At the DFT-r2SCAN level, rhombohedral potassium hexafluorophosphate (KPF₆) in R3̄ (remark: doubtful: two programs disagree under PBEsol) shows a cell parameter a of 7.149 angstrom.
At the Stillinger-Weber (force field) level, rhombohedral ordered Cd₀.₇₅Hg₀.₂₅Se in R3m shows a frequency of the lowest Γ-point optical mode (negative values denote imaginary frequencies) of 40.79 cm⁻¹.
According to PBEsol+DMFT, CaCo2B2N in I4/mmm has a largest paramagnetic-state d-shell local moment at long times of 0.289 μ_B, a largest instantaneous d-shell magnetic moment of 1.425 μ_B and a quasiparticle mass enhancement of 1.547.
At the DFT-r2SCAN level, tetragonal Al₃PdSr in I4mm (sheared by +3.38% between the [001] and [110] axes) (remark: without LO-TO splitting) shows a highest Γ-point phonon frequency of 310 cm⁻¹.